- silicon dioxide [I4/mmm], 12 GPa: r²SCAN directionally averaged hole effective mass (harmonic mean) 1.694 m_e
- stannite-type CuZn₂GaS₄, +2% [001] uniaxial strain, lateral dimensions fixed: PBEsol (remark: doubtful) average electronic part of the relative permittivity 7.337, long-wavelength index of refraction (isotropic average) 2.709
- CdSnS₂ [P4/mmm]: MACE-MPA-0 (machine-learned potential) (remark: without LO-TO splitting) highest Γ-point phonon frequency 181 cm^-1
- Mg₃Zn₃STe₅ [P3m1]: r²SCAN calculated density 4.457 g/cm3, ⟨dNN⟩ 2.619 Å, lattice constant a 4.344 Å, c-axis lattice parameter 21.41 Å, average nearest-neighbor distance at the 4-coordinate Mg site 2.680 Å